Calculated properties

Q: What does LDA give for a SnPbSSe(11-20) slab in R3m (8.4 Å thick)?
A: The EA is 3.71 eV.

As measured, CdTe (zinc blende, F-43m) has an electron affinity of 4.3 eV.
Task: estimate the HSE06@PBE result for a hexagonal cadmium telluride(10-10) slab (16.2 Å thick).
Answer: EA 4.04 eV

Task: estimate the r²SCAN result for an AgKBr2(10-10) slab in P-3m1 (3.7 Å thick).
Answer: EA 2.70 eV

Q: What does revPBE give for an Al3GaN3P(11-20) slab in P3m1 (8.3 Å thick)?
A: The EA is 3.64 eV.

Q: What does HSE06 give for the (010) surface of GeSiO4 in Cmmm (12.3 Å film)?
A: The EA is 5.03 eV.

Experimentally, SiO2 (amorphous) has an electron affinity of 0.9 eV (298 K).
Task: estimate the PBE result for an α-cristobalite silica(100) slab in P4_12_12 (10.1 Å thick).
Answer: EA 4.67 eV

Task: estimate the LDA result for a 2D slab of 1T-SnSSe (layer count 4) (remark: doubtful).
Answer: EA 5.39 eV

Measurements on Ta2O5 (phase not stated) find an electron affinity of 3.3 eV.
Task: estimate the PBEsol result for the (010) facet of Ta2O5 (tantalum pentoxide) in Pmmn (6.6 Å thick).
Answer: EA 4.05 eV